awaruite (Ni₃Fe), Na-on-Ni substitution, 1 in 24; PBEsol; DOS within ~0.4 eV of EF 0.855 states/eV per atom; spin polarization near the Fermi level -58.97 %; total spin moment ms of the cell 37.52 μB; largest atomic spin magnetic moment 2.907 μB
Sc₃RhGa₃Si₂ (P31m); SOGGA; DOS within ~0.4 eV of EF 0.343 states/eV per atom
Pd₆Cu₂Ge (C2/m), As-on-Ge substitution, 1 in 4; PBEsol; DOS within ~0.4 eV of EF 0.591 states/eV per atom
V₄SnC₂Se (P6̄m2), Si-on-C substitution, 1 in 8; PBEsol; DOS within ~0.4 eV of EF 0.719 states/eV per atom
Al (I4/mmm), substitutional Mg atom, 1 in 36; r2SCAN+SOC; DOS within ~0.4 eV of EF 0.350 states/eV per atom
ZrMoS₄ (P3̄m1), neutral missing S atom (site 3 of 4), 48-atom cell; GFN1-xTB (tight binding) (remark: doubtful: it relaxed to a cell whose proportions differ from the given one's by over 8%); DOS within ~0.4 eV of EF 0.327 states/eV per atom
Cr3Si-type Ti₃Pt, Bi-on-Ti substitution, 1 in 24; AM05; DOS within ~0.4 eV of EF 1.180 states/eV per atom
RhCu₃ (I4/mmm); r²SCAN; DOS within ~0.4 eV of EF 0.792 states/eV per atom